Relaxed structures from a DFT study of As on Ga's site next to S on As's site in GaAs (F-43m)

They can include metastable forms and reference structures, such as a clean host or a free molecule. Learned potentials proposed many of the starting structures, and made any amorphous part.

A periodic cell (As128Ga127S, charge +1), relaxed in HSE06:
256
Lattice="-11.3671 11.3671 11.3671 11.3671 -11.3671 11.3671 11.3671 11.3671 -11.3671" pbc="T T T"
Ga 11.371 8.528 -8.52
Ga 8.526 11.369 -8.521
As 7.102 7.108 -7.101
As 12.787 7.104 -7.104
As 9.942 9.945 -7.101
As 7.12 12.803 -7.1
Ga 5.685 5.684 -5.683
Ga 11.365 5.688 -5.678
Ga 8.519 8.526 -5.676
Ga 14.204 8.526 -5.688
Ga 5.691 11.375 -5.681
Ga 11.362 11.365 -5.682
As 7.104 4.26 -4.261
As 12.786 4.262 -4.262
As 4.262 7.106 -4.262
As 9.938 7.103 -4.256
As 15.62 7.101 -4.271
As 7.093 9.944 -4.252
As 12.781 9.943 -4.265
As 4.264 12.788 -4.26
Ga 5.685 2.84 -2.839
Ga 17.052 2.84 -2.84
Ga 8.517 5.681 -2.834
Ga 14.208 5.683 -2.84
Ga 5.67 8.522 -2.827
Ga 11.362 8.524 -2.84
Ga 8.518 11.365 -2.84
Ga 5.685 14.207 -2.84
Ga 2.842 17.051 -2.84
As 1.424 1.436 -1.405
As 18.475 1.427 -1.416
As 4.259 4.266 -1.417
As 9.948 4.252 -1.431
As 15.632 4.261 -1.42
As 7.089 7.101 -1.405
As 12.784 7.102 -1.422
As 4.239 9.941 -1.395
As 9.941 9.945 -1.419
As 7.098 12.784 -1.416
As 4.264 15.627 -1.42
As 1.423 18.475 -1.422
Ga 0.003 0.002 0.002
Ga 17.052 0.006 0.003
Ga 8.527 2.84 -0.006
Ga 14.211 2.834 -0.008
Ga 2.842 2.862 0.02
Ga 0.016 5.719 0.015
Ga 5.663 5.683 0.02
Ga 11.366 5.676 -0.005
Ga 2.806 8.509 0.015
Ga 8.523 8.522 0.002
Ga 14.201 8.522 0
Ga 5.679 11.361 0.007
Ga 11.36 11.352 0.016
Ga 2.839 14.21 0.003
Ga 8.519 14.208 0.003
Ga 0.003 17.058 0
As 12.791 -1.417 1.422
As 18.473 -1.416 1.423
As -1.418 1.422 1.425
As 4.265 1.421 1.42
As 9.948 1.419 1.417
As 15.64 1.432 1.424
As 7.104 4.26 1.42
As 12.789 4.256 1.414
As 9.947 7.101 1.418
As 15.623 7.101 1.419
As 7.103 9.943 1.425
As 12.786 9.938 1.43
As 1.324 10.006 1.362
As 4.239 12.763 1.426
As 9.941 12.787 1.423
As 1.424 15.636 1.419
As 7.093 15.619 1.423
As -1.413 18.473 1.43
As 1.418 4.298 1.465
As 4.227 7.107 1.465
Ga 17.052 -2.837 2.844
Ga 2.843 -0.003 2.838
Ga 8.54 -0.015 2.836
Ga 14.216 0.006 2.841
Ga 0.005 2.834 2.847
Ga 5.724 2.801 2.838
Ga 11.368 2.84 2.837
Ga 17.065 2.855 2.846
Ga 8.528 5.682 2.838
Ga 14.204 5.679 2.841
As -0.004 8.529 2.839
Ga 5.691 8.52 2.847
Ga 11.364 8.521 2.847
Ga 8.523 11.366 2.846
Ga -0.006 14.228 2.836
Ga 5.67 14.194 2.846
Ga -2.842 17.058 2.846
Ga 2.846 17.055 2.841
Ga 2.925 5.6 2.916
Ga -2.828 5.719 2.858
Ga 2.806 11.352 2.859
As -1.482 10.007 4.167
As 12.787 -4.262 4.264
As 4.26 -1.424 4.257
As 9.954 -1.429 4.261
As 15.636 -1.413 4.264
As 1.424 1.416 4.266
As 7.129 1.396 4.265
As 12.79 1.423 4.259
As 4.334 4.191 4.297
As -1.378 4.298 4.261
As 9.949 4.265 4.257
As 15.63 4.263 4.262
As 7.109 7.101 4.266
As 12.788 7.105 4.263
As 4.227 9.903 4.261
As 9.947 9.95 4.266
As 1.415 12.803 4.258
As 7.089 12.772 4.267
As -1.423 15.636 4.267
As 4.262 15.629 4.262
S 1.77 6.755 4.612
Ga -2.828 8.509 5.648
Ga 0.016 11.352 5.648
Ga 5.685 -5.684 5.684
Ga 8.525 -2.845 5.676
Ga 14.213 -2.84 5.68
Ga 5.684 -0.01 5.675
Ga 11.37 0 5.676
Ga 2.857 2.809 5.699
Ga 8.535 2.841 5.675
Ga 14.209 2.84 5.684
Ga -2.823 2.862 5.685
Ga 5.716 5.668 5.699
Ga 11.366 5.688 5.679
Ga 17.043 5.68 5.688
Ga 8.527 8.53 5.686
Ga 14.204 8.527 5.689
Ga 5.663 11.348 5.685
Ga -2.84 14.21 5.682
Ga 2.845 14.216 5.688
Ga 8.517 14.201 5.686
Ga 0.073 5.601 5.767
Ga 2.925 8.452 5.767
As 7.104 -7.106 7.107
As 12.786 -7.104 7.105
As 9.944 -4.266 7.099
As 7.098 -1.428 7.093
As 12.791 -1.419 7.099
As -1.423 1.421 7.108
As 4.273 1.399 7.115
As 9.953 1.427 7.093
As -4.259 4.266 7.102
As 7.126 4.252 7.115
As 12.791 4.272 7.096
As -7.105 7.106 7.105
As -1.378 7.107 7.07
As 9.949 7.111 7.103
As -4.238 9.941 7.082
As 1.418 9.903 7.07
As 7.104 9.948 7.108
As -7.102 12.788 7.106
As -1.417 12.763 7.082
As 4.259 12.784 7.102
As 1.455 4.191 7.177
As 4.334 7.07 7.177
Ga 11.37 -8.512 8.54
Ga 8.527 -5.682 8.525
Ga 14.212 -5.687 8.518
Ga 5.666 -2.84 8.509
Ga 11.361 -2.836 8.507
Ga 2.832 -0.01 8.527
Ga 8.505 0.02 8.492
Ga 14.206 -0.002 8.525
Ga 5.682 2.843 8.524
Ga 11.365 2.859 8.509
Ga -2.823 5.683 8.505
Ga 8.535 5.693 8.527
Ga -5.669 8.522 8.512
Ga 0.005 8.52 8.534
Ga 11.368 8.53 8.527
Ga 2.842 11.348 8.505
Ga -8.523 11.375 8.533
Ga -2.836 11.361 8.522
Ga 8.527 11.374 8.527
Ga 0.003 14.194 8.512
Ga -0.005 2.801 8.567
Ga 2.857 5.668 8.558
Ga 5.724 8.53 8.567
As 7.083 -4.264 9.925
As 12.782 -4.257 9.932
As 4.25 -1.428 9.941
As 9.925 -1.4 9.901
As 7.099 1.426 9.941
As 12.789 1.442 9.926
As -1.423 4.26 9.947
As 9.953 4.275 9.941
As -4.247 7.101 9.932
As -7.094 9.944 9.936
As -1.418 9.943 9.945
As 4.265 9.948 9.947
As 9.948 9.951 9.948
As -4.259 12.784 9.941
As 1.424 12.772 9.932
As 9.95 -7.081 9.972
As 1.422 1.396 9.972
As 4.273 4.252 9.968
As 1.424 7.101 9.952
As 7.129 7.103 9.972
Ga 8.455 -2.771 11.297
Ga 5.649 0.02 11.347
Ga 11.296 0.07 11.298
Ga 8.505 2.876 11.347
Ga 8.531 -8.521 11.374
Ga 5.682 -5.682 11.37
Ga 2.832 2.841 11.378
Ga -5.676 5.681 11.36
Ga -0.005 5.682 11.37
Ga 5.684 5.693 11.378
Ga -8.519 8.526 11.362
Ga -2.841 8.522 11.366
Ga 2.843 8.53 11.37
Ga 8.54 8.532 11.383
Ga -5.683 11.365 11.361
Ga 0.003 11.366 11.366
As 9.886 -4.167 12.728
As 7.129 -7.081 12.793
As 7.058 -1.4 12.767
As 4.25 1.427 12.795
As 9.925 1.467 12.767
As 1.414 4.265 12.792
As 7.098 4.274 12.795
As -7.099 7.103 12.781
As -1.425 7.101 12.79
As 4.26 7.111 12.792
As -9.943 9.945 12.785
As -4.262 9.944 12.784
Ga 8.455 0.07 14.139
Ga 5.664 -2.836 14.204
Ga 2.834 0 14.213
Ga -0.005 2.841 14.211
Ga 5.666 2.859 14.208
Ga -2.848 5.676 14.208
Ga 2.837 5.688 14.208
Ga -5.683 8.524 14.204
Ga 0.004 8.521 14.206
As 7.089 -4.257 15.625
As 4.256 -1.419 15.634
As 1.417 1.423 15.633
As 7.083 1.442 15.632
As -1.429 4.256 15.631
As 4.253 4.272 15.634
As -4.265 7.102 15.626
Ga 5.682 -0.002 17.049
Ga -0.002 5.679 17.047
Ga -0.001 0.006 17.058
Ga 2.841 2.84 17.051
As 1.421 -1.413 18.478
As -1.419 1.432 18.482

A periodic cell (As128Ga127S, charge +1), relaxed in DD-r2SCAN (8.6% exact exchange):
256
Lattice="-11.3151 11.3151 11.3151 11.3151 -11.3151 11.3151 11.3151 11.3151 -11.3151" pbc="T T T"
Ga 11.319 8.489 -8.481
Ga 8.487 11.317 -8.482
As 7.069 7.076 -7.069
As 12.728 7.071 -7.071
As 9.896 9.9 -7.068
As 7.087 12.744 -7.067
Ga 5.658 5.658 -5.657
Ga 11.312 5.662 -5.652
Ga 8.48 8.487 -5.65
Ga 14.138 8.487 -5.661
Ga 5.664 11.323 -5.655
Ga 11.309 11.313 -5.655
As 15.548 7.068 -4.252
As 7.071 4.241 -4.241
As 12.727 4.243 -4.242
As 18.386 4.241 -4.24
As 4.242 7.073 -4.242
As 9.892 7.071 -4.236
As 7.061 9.899 -4.232
As 12.722 9.897 -4.245
As 4.244 12.73 -4.24
As 9.898 12.729 -4.24
Ga 5.658 2.827 -2.826
Ga 16.973 2.827 -2.827
Ga 8.477 5.655 -2.821
Ga 14.142 5.657 -2.827
Ga 5.644 8.482 -2.814
Ga 11.309 8.485 -2.827
Ga 8.479 11.313 -2.827
Ga 5.659 14.142 -2.827
Ga 2.828 16.973 -2.827
As 1.417 1.429 -1.398
As 18.39 1.42 -1.41
As 4.239 4.246 -1.41
As 9.902 4.233 -1.424
As 15.559 4.241 -1.414
As 7.056 7.068 -1.398
As 12.725 7.069 -1.415
As 4.221 9.896 -1.39
As 9.895 9.899 -1.412
As 7.065 12.725 -1.41
As 4.244 15.556 -1.414
As 1.416 18.391 -1.415
Ga 0.003 0.002 0.002
Ga 16.973 0.006 0.003
Ga 2.828 2.849 0.02
Ga 8.487 2.827 -0.006
Ga 14.145 2.821 -0.007
Ga 0.014 5.692 0.013
Ga 5.636 5.657 0.019
Ga 11.313 5.651 -0.005
Ga 2.794 8.471 0.013
Ga 8.483 8.483 0.002
Ga 14.135 8.483 0.001
Ga 5.653 11.309 0.007
Ga 11.308 11.299 0.017
Ga 2.826 14.145 0.003
Ga 8.479 14.143 0.003
Ga 0.003 16.98 0.001
As 12.732 -1.411 1.416
As 18.387 -1.41 1.417
As -1.412 1.415 1.419
As 4.245 1.414 1.414
As 9.901 1.413 1.41
As 15.567 1.425 1.417
As 7.071 4.24 1.414
As 12.729 4.237 1.407
As 9.901 7.069 1.412
As 15.551 7.068 1.413
As 7.07 9.897 1.419
As 12.727 9.892 1.424
As 1.324 9.964 1.351
As 4.221 12.705 1.419
As 9.895 12.728 1.417
As 7.061 15.548 1.417
As 1.417 15.564 1.413
As -1.406 18.389 1.424
As 1.41 4.278 1.458
As 4.207 7.075 1.458
Ga 16.973 -2.824 2.831
Ga 2.829 -0.003 2.825
Ga 8.501 -0.016 2.823
Ga 14.15 0.005 2.829
Ga 0.004 2.821 2.834
Ga 5.699 2.786 2.825
Ga 11.315 2.827 2.825
Ga 16.986 2.841 2.833
Ga -2.817 5.692 2.845
Ga 8.488 5.656 2.825
Ga 14.138 5.653 2.828
As -0.001 8.488 2.828
Ga 5.664 8.481 2.834
Ga 11.311 8.482 2.834
Ga 2.794 11.302 2.845
Ga 8.484 11.314 2.833
Ga 5.644 14.13 2.833
Ga -0.007 14.163 2.824
Ga -2.83 16.98 2.833
Ga 2.832 16.977 2.828
Ga 2.912 5.573 2.9
As 12.728 -4.243 4.245
As 4.24 -1.418 4.237
As 9.909 -1.423 4.242
As 15.563 -1.407 4.245
As 1.417 1.409 4.247
As 7.097 1.388 4.246
As 12.731 1.416 4.24
As 9.903 4.245 4.237
As 15.557 4.243 4.242
As -1.373 4.278 4.241
As 7.076 7.069 4.247
As 12.729 7.072 4.243
As 4.207 9.858 4.241
As 9.901 9.904 4.247
As -1.478 9.963 4.154
As 1.408 12.744 4.239
As 7.056 12.714 4.248
As -1.417 15.564 4.247
As 4.242 15.558 4.242
As 4.315 4.17 4.276
S 1.768 6.717 4.599
Ga 5.658 -0.01 5.649
Ga 8.495 2.828 5.649
Ga -2.817 8.471 5.624
Ga 0.014 11.302 5.624
Ga 5.658 -5.658 5.658
Ga 8.485 -2.833 5.651
Ga 14.147 -2.827 5.654
Ga 11.318 0 5.651
Ga -2.811 2.849 5.659
Ga 2.843 2.797 5.673
Ga 14.143 2.827 5.658
Ga 0.069 5.573 5.743
Ga 5.689 5.642 5.673
Ga 11.313 5.662 5.653
Ga 16.964 5.654 5.662
Ga 2.912 8.416 5.742
Ga 8.488 8.491 5.66
Ga 14.138 8.488 5.663
Ga 5.636 11.296 5.659
Ga -2.828 14.145 5.656
Ga 8.477 14.136 5.66
Ga 2.831 14.151 5.662
As -1.373 7.075 7.037
As 1.41 9.858 7.037
As 12.727 -7.072 7.073
As 9.898 -4.247 7.067
As 7.065 -1.421 7.061
As 12.732 -1.412 7.067
As 4.252 1.393 7.083
As 9.906 1.42 7.061
As -4.241 4.246 7.069
As 1.446 4.17 7.146
As 7.092 4.233 7.083
As 12.732 4.253 7.063
As 4.315 7.039 7.146
As -7.073 7.073 7.073
As 9.903 7.078 7.07
As -4.22 9.896 7.051
As 7.071 9.902 7.075
As -7.071 12.729 7.074
As -1.411 12.705 7.051
As 4.239 12.726 7.069
Ga 11.318 -8.474 8.501
Ga 8.487 -5.656 8.486
Ga 14.146 -5.661 8.479
Ga 5.639 -2.827 8.47
Ga 11.308 -2.823 8.468
Ga 2.819 -0.01 8.488
Ga 8.465 0.02 8.453
Ga 14.141 -0.002 8.486
Ga -0.006 2.786 8.529
Ga 5.655 2.83 8.486
Ga 11.312 2.846 8.47
Ga 2.843 5.642 8.519
Ga -2.811 5.657 8.467
Ga 8.495 5.666 8.488
Ga -5.645 8.482 8.474
Ga 0.004 8.481 8.495
Ga 5.699 8.491 8.529
Ga 11.315 8.491 8.488
Ga -8.485 11.323 8.494
Ga -2.824 11.309 8.484
Ga 2.828 11.296 8.466
Ga 8.487 11.321 8.488
Ga 0.003 14.13 8.474
As 9.904 -7.05 9.925
As 7.049 -4.245 9.879
As 12.723 -4.238 9.887
As 4.231 -1.421 9.896
As 9.879 -1.394 9.857
As 1.415 1.388 9.928
As 7.066 1.42 9.896
As 12.731 1.437 9.879
As -1.417 4.24 9.902
As 4.252 4.233 9.923
As 9.906 4.255 9.896
As -4.228 7.068 9.887
As 1.417 7.069 9.906
As 7.097 7.07 9.927
As -7.063 9.898 9.891
As -1.412 9.897 9.9
As 4.245 9.902 9.902
As 9.901 9.905 9.903
As -4.24 12.725 9.896
As 1.417 12.714 9.887
Ga 8.415 -2.76 11.246
Ga 11.245 0.07 11.245
Ga 8.491 -8.483 11.322
Ga 5.655 -5.656 11.318
Ga 5.623 0.02 11.296
Ga 2.819 2.828 11.326
Ga 8.465 2.862 11.296
Ga -5.651 5.655 11.308
Ga -0.006 5.656 11.318
Ga 5.658 5.666 11.326
Ga -8.48 8.487 11.31
Ga -2.829 8.483 11.314
Ga 2.829 8.491 11.318
Ga 8.501 8.493 11.332
Ga -5.657 11.313 11.309
Ga 0.003 11.314 11.314
As 7.095 -7.05 12.734
As 9.837 -4.154 12.667
As 7.026 -1.394 12.709
As 4.231 1.42 12.737
As 9.879 1.459 12.709
As 1.407 4.245 12.733
As 7.065 4.255 12.737
As -7.067 7.071 12.722
As -1.419 7.069 12.731
As 4.24 7.078 12.733
As -9.899 9.9 12.727
As -4.243 9.899 12.725
Ga 5.638 -2.823 14.139
Ga 2.82 0 14.148
Ga 8.415 0.07 14.076
Ga -0.006 2.827 14.146
Ga 5.639 2.846 14.143
Ga -2.835 5.651 14.144
Ga 2.823 5.662 14.143
Ga -5.657 8.485 14.14
Ga 0.004 8.482 14.142
As 7.056 -4.238 15.554
As 4.236 -1.412 15.562
As 1.41 1.416 15.561
As 7.049 1.436 15.561
As -1.423 4.237 15.56
As 4.233 4.252 15.562
As -4.246 7.069 15.555
Ga -0.002 0.005 16.98
Ga 5.656 -0.002 16.971
Ga 2.827 2.827 16.973
Ga -0.003 5.653 16.969
As 1.414 -1.407 18.394
As -1.413 1.425 18.398

A periodic cell (As128Ga127S, charge +1), relaxed in r2SCAN:
256
Lattice="-11.3357 11.3357 11.3357 11.3357 -11.3357 11.3357 11.3357 11.3357 -11.3357" pbc="T T T"
Ga 11.339 8.504 -8.497
Ga 8.502 11.337 -8.498
As 7.082 7.088 -7.082
As 12.751 7.084 -7.084
As 9.914 9.918 -7.081
As 7.1 12.767 -7.08
Ga 5.668 5.668 -5.667
Ga 11.333 5.672 -5.662
Ga 8.496 8.502 -5.661
Ga 14.164 8.503 -5.672
Ga 5.674 11.343 -5.665
Ga 11.33 11.333 -5.666
As 12.75 4.251 -4.25
As 4.25 7.086 -4.25
As 15.576 7.081 -4.26
As 12.745 9.915 -4.253
As 7.084 4.249 -4.249
As 18.419 4.249 -4.248
As 9.91 7.084 -4.244
As 7.074 9.917 -4.24
As 4.251 12.753 -4.248
As 9.916 12.752 -4.248
Ga 5.668 2.832 -2.831
Ga 17.004 2.832 -2.832
Ga 8.493 5.665 -2.826
Ga 14.168 5.668 -2.832
Ga 5.655 8.498 -2.82
Ga 11.33 8.5 -2.832
Ga 8.495 11.333 -2.832
Ga 5.669 14.168 -2.832
Ga 2.833 17.004 -2.832
As 1.42 1.431 -1.401
As 18.423 1.422 -1.413
As 9.92 4.241 -1.426
As 15.588 4.249 -1.416
As 4.247 4.254 -1.413
As 7.069 7.081 -1.401
As 12.748 7.082 -1.418
As 4.229 9.915 -1.393
As 9.913 9.917 -1.415
As 7.078 12.749 -1.413
As 4.251 15.584 -1.416
As 1.418 18.424 -1.418
Ga 0.002 0.002 0.002
Ga 11.338 -0.001 -0.001
Ga 17.004 0.006 0.003
Ga 8.503 2.833 -0.006
Ga 14.171 2.826 -0.007
Ga 2.834 2.854 0.019
Ga 0.014 5.701 0.012
Ga 5.646 5.667 0.019
Ga 11.334 5.661 -0.005
Ga 2.799 8.487 0.012
Ga 8.499 8.498 0.002
Ga 14.161 8.498 0.001
Ga 5.664 11.33 0.007
Ga 11.328 11.32 0.016
Ga 2.831 14.171 0.003
Ga 8.495 14.168 0.003
Ga 0.003 17.011 0.001
As 12.755 -1.414 1.419
As 18.421 -1.412 1.419
As -1.415 1.418 1.421
As 4.253 1.417 1.416
As 9.919 1.416 1.413
As 15.595 1.427 1.42
As 7.084 4.248 1.416
As 12.752 4.245 1.41
As 9.919 7.082 1.414
As 15.58 7.081 1.416
As 7.083 9.915 1.421
As 12.75 9.91 1.426
As 1.33 9.983 1.353
As 4.229 12.729 1.422
As 9.913 12.751 1.419
As 1.42 15.592 1.416
As 7.074 15.577 1.42
As -1.409 18.422 1.426
As 1.412 4.286 1.46
As 4.215 7.088 1.46
Ga 17.004 -2.829 2.836
Ga 2.834 -0.003 2.83
Ga 8.516 -0.016 2.828
Ga 14.175 0.005 2.834
Ga 0.004 2.826 2.839
Ga 5.709 2.792 2.83
Ga 11.336 2.833 2.83
Ga 17.016 2.846 2.838
Ga -2.823 5.701 2.85
Ga 8.503 5.666 2.83
Ga 14.164 5.663 2.833
As 0.003 8.499 2.838
Ga 5.675 8.497 2.839
Ga 11.332 8.497 2.839
Ga 2.799 11.324 2.849
Ga 8.499 11.334 2.838
Ga -0.006 14.188 2.829
Ga 5.655 14.156 2.838
Ga -2.835 17.011 2.838
Ga 2.838 17.008 2.833
Ga 2.917 5.583 2.904
As 4.248 -1.42 4.245
As 12.754 1.419 4.248
As -1.376 4.285 4.248
As 9.921 4.253 4.245
As 4.215 9.877 4.248
As -1.482 9.983 4.166
As 1.411 12.768 4.247
As 12.751 -4.251 4.252
As 9.926 -1.426 4.25
As 15.592 -1.409 4.252
As 1.419 1.412 4.255
As 7.109 1.391 4.253
As 4.322 4.178 4.285
As 15.586 4.251 4.25
As 7.089 7.082 4.255
As 12.753 7.085 4.251
As 9.919 9.922 4.254
As 7.069 12.737 4.255
As -1.42 15.592 4.255
As 4.25 15.586 4.25
S 1.767 6.733 4.603
Ga -2.823 8.487 5.635
Ga 0.014 11.324 5.635
Ga 5.668 -5.668 5.668
Ga 8.501 -2.838 5.661
Ga 14.173 -2.832 5.664
Ga 5.668 -0.01 5.66
Ga 11.338 0 5.661
Ga 2.848 2.801 5.683
Ga 8.511 2.833 5.66
Ga 14.168 2.832 5.668
Ga -2.816 2.854 5.669
Ga 5.699 5.653 5.683
Ga 11.334 5.673 5.664
Ga 16.995 5.664 5.672
Ga 8.503 8.506 5.67
Ga 14.164 8.503 5.673
Ga 5.646 11.317 5.669
Ga -2.833 14.171 5.667
Ga 2.837 14.177 5.672
Ga 8.493 14.162 5.671
Ga 0.068 5.583 5.753
Ga 2.917 8.433 5.753
As 12.75 -7.085 7.085
As 9.916 -4.254 7.08
As 7.078 -1.424 7.074
As 12.755 -1.415 7.08
As 4.26 1.395 7.096
As 9.924 1.422 7.074
As 7.105 4.241 7.096
As -4.249 4.254 7.082
As 12.755 4.26 7.076
As -7.086 7.086 7.086
As -1.376 7.088 7.051
As 9.921 7.091 7.083
As -4.228 9.915 7.065
As 1.412 9.877 7.051
As 7.084 9.92 7.088
As -1.414 12.729 7.065
As 4.247 12.749 7.082
As -7.084 12.753 7.087
As 1.449 4.178 7.158
As 4.322 7.052 7.158
Ga 11.339 -8.49 8.516
Ga 8.503 -5.666 8.501
Ga 14.172 -5.672 8.495
Ga 5.65 -2.832 8.485
Ga 11.329 -2.828 8.483
Ga 2.824 -0.01 8.503
Ga 8.481 0.02 8.469
Ga 14.167 -0.002 8.501
Ga -0.006 2.792 8.544
Ga 5.665 2.835 8.501
Ga 11.333 2.851 8.485
Ga -2.816 5.667 8.482
Ga 2.848 5.653 8.535
Ga 8.511 5.677 8.503
Ga -5.655 8.498 8.49
Ga 0.004 8.497 8.51
Ga 5.709 8.507 8.544
Ga 11.336 8.506 8.504
Ga -8.5 11.343 8.51
Ga -2.829 11.33 8.499
Ga 2.834 11.317 8.482
Ga 8.503 11.342 8.504
Ga 0.003 14.156 8.49
As 9.922 -7.064 9.943
As 7.062 -4.253 9.897
As 12.747 -4.246 9.904
As 4.238 -1.424 9.914
As 9.897 -1.397 9.875
As 1.418 1.391 9.945
As 7.078 1.422 9.914
As 12.754 1.439 9.897
As -1.419 4.248 9.92
As 4.26 4.241 9.941
As 9.924 4.262 9.914
As -4.236 7.081 9.905
As 1.419 7.082 9.925
As 7.109 7.083 9.945
As -7.076 9.917 9.909
As -1.414 9.915 9.919
As 4.253 9.92 9.92
As 9.919 9.923 9.921
As -4.248 12.749 9.914
As 1.42 12.737 9.905
Ga 8.507 -8.499 11.342
Ga 5.666 -5.666 11.338
Ga 8.431 -2.766 11.267
Ga 5.634 0.02 11.317
Ga 11.267 0.07 11.266
Ga 2.824 2.833 11.346
Ga 8.481 2.867 11.317
Ga -5.661 5.665 11.328
Ga -0.006 5.666 11.339
Ga 5.668 5.677 11.346
Ga -8.496 8.502 11.331
Ga -2.834 8.498 11.335
Ga 2.834 8.506 11.339
Ga -5.668 11.333 11.33
Ga 8.516 8.508 11.352
As 9.853 -4.165 12.689
As 7.039 -1.397 12.733
As 9.897 1.461 12.733
As -7.079 7.084 12.746
As -9.917 9.918 12.75
As -4.251 9.917 12.749
As 7.107 -7.064 12.757
As 4.238 1.422 12.76
As 1.41 4.253 12.756
As 7.078 4.262 12.76
As -1.421 7.082 12.754
As 4.248 7.091 12.757
Ga 8.431 0.07 14.102
Ga 5.648 -2.828 14.165
Ga 2.826 0 14.174
Ga -0.006 2.833 14.171
Ga 5.65 2.851 14.169
Ga -2.84 5.661 14.17
Ga 2.828 5.672 14.169
Ga -5.668 8.5 14.166
Ga 0.003 8.497 14.168
As 7.069 -4.246 15.582
As 4.244 -1.415 15.591
As 1.412 1.419 15.59
As 7.062 1.439 15.589
As -1.426 4.244 15.588
As 4.241 4.26 15.59
As -4.254 7.082 15.584
Ga -0.002 0.005 17.011
Ga 5.666 -0.002 17.002
Ga 2.833 2.832 17.004
Ga -0.003 5.663 17
As 1.417 -1.409 18.427
As -1.416 1.427 18.431
